Simulation summary

We ran optB88-vdW//rev-vdW-DF2 on the elementary step Ir(cyclo[CCHCHCHCH])(CH2CHCHCH2)(ads) → Ir(CH2CHCHCH2)(ads) + cyclo[CCHCHCHCH](ads) on the Ir(211) surface (remark: the same calculation in rev-vdW-DF2 missed its lab check) and found that its activation barrier from the adsorbed reactant is 1.29 eV. When Mo(CO)3* → Mo(CO)2* + CO* on Mo(110) is calculated with rev-vdW-DF2 (remark: this method missed its lab check), the activation barrier from the adsorbed reactant is 0.42 eV. When the dissociation of SiIN(CH3)2* into SiN(CH3)2* and I* on Si-terminated hexagonal MoSi2(10-11) is calculated with optB88-vdW//rev-vdW-DF2 (remark: the same calculation in rev-vdW-DF2 missed its lab check; the saddle has no imaginary mode on a rigid slab), the activation barrier from the adsorbed reactant is 0.43 eV. When the reaction SiF3N(CH3)2* → SiF2N(CH3)2* + F* on Si-terminated CoSi2(111) is calculated with r2SCAN+rVV10//rev-vdW-DF2 (remark: the same calculation in rev-vdW-DF2 missed its lab check; the saddle is mainly another motion than the bond's breaking), the activation barrier from the adsorbed reactant is 0.41 eV and the energy of the transition state relative to the gas-phase reactant is -0.21 eV. When CH3F* → CH3* + F* on W(110) is calculated with optB88-vdW//rev-vdW-DF2 (remark: the same calculation in rev-vdW-DF2 missed its lab check), the activation barrier from the adsorbed reactant is 0.75 eV and the energy of the transition state relative to the gas-phase reactant is 0.37 eV. We ran r2SCAN+rVV10//rev-vdW-DF2 on the reaction AlH2(acac)* → AlH2* + acac* on Al-terminated RuAl(100) (acac: acetylacetonate) (remark: the same calculation in rev-vdW-DF2 missed its lab check; an earlier saddle may be higher) and found that its activation barrier from the adsorbed reactant is 1.77 eV and its energy of the transition state relative to the gas-phase reactant is -1.29 eV. When CH3CHCH* → CH3CCH* + H* on Ru(0001) is calculated with optB88-vdW//rev-vdW-DF2 (remark: the same calculation in rev-vdW-DF2 missed its lab check), the activation barrier from the adsorbed reactant is 0.42 eV. We ran RPBE//rev-vdW-DF2 on the reaction SiH2OC(CH3)(CHC(CH3)(O))* → SiHOC(CH3)(CHC(CH3)(O))* + H* on Ni(111) and found that its activation barrier from the adsorbed reactant is 0.02 eV. We ran optB88-vdW//rev-vdW-DF2 on the reaction AlH2(Cp)* → AlH2* + (Cp)* on Al-terminated Al3Ta(110) (remark: the same calculation in rev-vdW-DF2 missed its lab check) and found that its activation barrier from the adsorbed reactant is 0.90 eV and its energy of the transition state relative to the gas-phase reactant is -1.55 eV. When CoH(PF3)2* → CoH(PF3)* + PF3* on Co(0001) is calculated with rev-vdW-DF2 (remark: this method missed its lab check; an earlier saddle may be higher; the saddle is mainly another motion than the bond's breaking), the activation barrier from the adsorbed reactant is 0.41 eV. When the reaction Rh(cod)(Cp)* → Rh(cyclo[CCH2CH2CHCHCH2CH2CH])(Cp)* + H* on Rh(211) (cod: 1,5-cyclooctadiene) is calculated with optB88-vdW//rev-vdW-DF2 (remark: the same calculation in rev-vdW-DF2 missed its lab check), the activation barrier from the adsorbed reactant is 0.42 eV and the energy of the transition state relative to the gas-phase reactant is -2.65 eV. When the reaction Ta((CH3)3CN)(N(CH3)2)2* → Ta((CH3)3CN)(N(CH3)2)* + N(CH3)2* on Si-terminated TaSi2(10-12) is calculated with r2SCAN+rVV10//rev-vdW-DF2 (remark: the same calculation in rev-vdW-DF2 missed its lab check; the barrier may be too low, as DFT didn't follow the whole path), the activation barrier from the adsorbed reactant is 0.07 eV. When CO2* dissociation to CO* + O* over the Ru/Si-terminated CsCl-type RuSi(110) slab is calculated with rev-vdW-DF2 (remark: this method missed its lab check), the activation barrier from the adsorbed reactant is 0.29 eV and the energy of the transition state relative to the gas-phase reactant is 0.12 eV. We ran optB88-vdW//rev-vdW-DF2 on the elementary step SiI3CH3* + * → SiI2CH3* + I* on Mo3Si(110) with Si termination (remark: the same calculation in rev-vdW-DF2 missed its lab check) and found that its activation barrier from the adsorbed reactant is 0.17 eV and its energy of the transition state relative to the gas-phase reactant is -2.02 eV. When the reaction Ti(CH3CH(CH3)O)N* → Ti(CH3CH(CH3)O)* + N* on N/Ti-terminated TiN(100) is calculated with RPBE//rev-vdW-DF2, the activation barrier from the adsorbed reactant is 3.12 eV. We ran RPBE//rev-vdW-DF2 on Co(CO)2* dissociation into Co(CO)* and CO* on the Al/Co-terminated CoAl(110) surface (remark: may include the slab's own magnetism) and found that its activation barrier from the adsorbed reactant is 0.57 eV. We ran rev-vdW-DF2 on the reaction Ti(N(CH3)2)2* → Ti(CH3NCH2)(N(CH3)2)* + H* on Al-terminated Al3Ti(110) (remark: this method missed its lab check; the barrier may be too low, as DFT didn't follow the whole path) and found that its activation barrier from the adsorbed reactant is 0.44 eV. When CHCHCH* dissociation into C2H2* and CH* on the Ni/Si-terminated NiSi(111) surface is calculated with r2SCAN+rVV10//rev-vdW-DF2 (remark: the same calculation in rev-vdW-DF2 missed its lab check; a much lower path may exist), the activation barrier from the adsorbed reactant is 1.60 eV. When the reaction AlCl* → Al* + Cl* on Al/Ni-terminated NiAl(110) precovered with 10.7 O per nm² (0.94 nm² cell) is calculated with rev-vdW-DF2 (remark: this method missed its lab check on clean surfaces' barriers; the surface itself rearranges; only an estimate, as no saddle converged; the top lies below the separated reactants or products), the activation barrier from the adsorbed reactant is 1.27 eV and the reverse activation barrier from the separately adsorbed products is -0.08 eV. When Co(CH2CHCH2)(CO)3* dissociation into Co(CH2CHCH2)(CO)2* and CO* on the Co/Si-terminated CoSi(100) surface is calculated with optB88-vdW//rev-vdW-DF2 (remark: the same calculation in rev-vdW-DF2 missed its lab check), the activation barrier from the adsorbed reactant is 0.27 eV and the energy of the transition state relative to the gas-phase reactant is -1.68 eV. When CH3C(O)CHC(O)O* → CH3C(CH)O* + CO2* on Cu(111) is calculated with optB88-vdW//rev-vdW-DF2 (remark: the same calculation in rev-vdW-DF2 missed its lab check), the activation barrier from the adsorbed reactant is 0.77 eV. We ran r2SCAN+rVV10//rev-vdW-DF2 on dissociation of adsorbed CH3CHCH into adsorbed CH2CHCH and an adsorbed H atom on Ni-terminated δ-Ni2Si(100) (axes b < a < c) (remark: the same calculation in rev-vdW-DF2 missed its lab check) and found that its activation barrier from the adsorbed reactant is 0.76 eV. We ran optB88-vdW//rev-vdW-DF2 on the dissociation of adsorbed CH2NH into adsorbed CHNH and H on the Al/Rh-terminated RhAl(110) surface (remark: the same calculation in rev-vdW-DF2 missed its lab check) and found that its activation barrier from the adsorbed reactant is 0.42 eV and its energy of the transition state relative to the gas-phase reactant is -0.91 eV. When the reaction Rh(acac)2* → Rh(CH3C(O)CHC(CH2)O)(acac)* + H* on Si-terminated MnP-type RhSi(011) (axes b < a < c) (acac: acetylacetonate) is calculated with rev-vdW-DF2 (remark: this method missed its lab check), the activation barrier from the adsorbed reactant is 0.72 eV.